Calculated properties

compound; symmetry; case; method; result
ordered GaP0.8Sb0.2; #160; -; r2SCAN; "lowest ω_opt(Γ) (< 0 if imaginary) 44.32 cm⁻¹; direction-averaged lattice contribution to the thermal conductivity at 300 K 26.97 W/m·K; basal-plane (⊥ c) lattice thermal conductivity at T = 300 K 32.96 W/m·K; average lattice thermal conductivity of the isotopically pure crystal at 300 K 28.07 W/m·K"
Sr2Mn2OTe2F2; I4/mmm; -1.5% uniaxial strain along [110]; r2SCAN; lowest ω_opt(Γ) (< 0 if imaginary) 69.26 cm⁻¹
CdY2Ag; #123; under biaxial strain of +2.4% in the (001) plane; WC; lowest ω_opt(Γ) (< 0 if imaginary) 75.43 cm⁻¹
RbSnH; #40; fixed KSnH cell; PBEsol; lowest ω_opt(Γ) (< 0 if imaginary) 51.21 cm⁻¹